Within PBEsol, Pt5Ag3 intermetallic (R-3m, rhombohedral) is found to have a bulk resistivity at room temperature of 7 uOhm cm. the strontium ruthenium germanide SrRu2Ge2 (I4/mmm, tetragonal) was studied in PBEsol+SOC, where its calculated bandgap energy equals 0.0 eV. Li6Cl2I3Br (P1, triclinic) was studied in PBEsol+D3, where its electron effective mass equals 0.38 m_0. Sc2PdAu3 intermetallic (P4mm, tetragonal) was studied in HSE06 (remark: without LO-TO splitting), where its highest Γ-point phonon frequency equals 238 cm-1. Within LDA, the lanthanum cobalt iridium germanide LaCoIrGe2 (I-4m2, tetragonal) (remark: doubtful: it includes the strain energy of another functional's geometry) is found to have an E_form of -0.7 eV/atom. RbKAgRhH6 (P3m1, trigonal) was studied in HSE06, where its calculated min. direct gap equals 3.289 eV. Sr4CdHgP2As2 (Pm, monoclinic) was studied in MACE-MPA-0 (machine-learned potential), where its E_form equals -0.8 eV/atom. Within SCAN, Au2PtIn (I4/mmm) (remark: doubtful: it includes the strain energy of another functional's geometry) is found to have an E_form of -0.2 eV/atom.